Simulation summary

Crystal & Space group & Theory & Remark & Result \\
\hline
Al$_2$Zn$_4$AgLiO$_8$ & Pc, #7 & HSE & - & theoretical energy gap 2.98 eV \\
TiGe$_2$F$_8$(101) surface & P2$_1$/c, #14 & r2SCAN+rVV10 & - & E$_{vac}$ − E$_{VBM}$ 7.40 eV \\
Rb2HgH4 & P21/m & derived from HSE06, and from the study of self-trapping (r2SCAN, with the carrier's self-interaction removed) & - & theoretical band gap minus the self-trapped hole level depth 0.69 eV \\
Ga$_2$Y$_9$SrS$_8$(101) surface & P2/m, #10 & GGA-PBEsol & - & work function 2.45 eV \\
Cu$_3$Cs$_3$Sb$_2$O$_8$ & R-3m, #166 & an optimally tuned hybrid (PBE-based, with a spin-orbit correction) & - & theoretical difference between the minimum direct gap and the fundamental gap with the optimally tuned hybrid functional 0.01 eV \\
MgZnS2 & Pna21 & r²SCAN & - & heat of formation -1.31 eV/atom \\
TaZr$_5$N$_6$(131) surface & C2/m, #12 & r²SCAN & - & work function 2.30 eV \\
AuCu$_{11}$Sr$_3$RbO$_{16}$ & Imm2, #44 & r2SCANh & the magnetic order is undecided & net spin moment 0.03 Bohr magnetons per atom \\